First-principles data

Compound; Symmetry; Theory; Remark; Formation energy [eV/atom]; measured
Pb4SSe2Te; R3m; r²SCAN+SOC; doubtful: it includes the strain energy of another functional's geometry; -0.5; -
NbZrHf2N4; P3m1, no. 156; r²SCAN+rVV10; -; -1.8; -
Al2LiSc3; P4/mmm, no. 123; LDA; -; -0.3; -
Sb2Se3; R-3c, no. 167; PBEsol; -; -0.2; Sb2Se3 (Pnma): formation enthalpy = -30.5 kcal/mol (298 K, high-temperature calorimetry)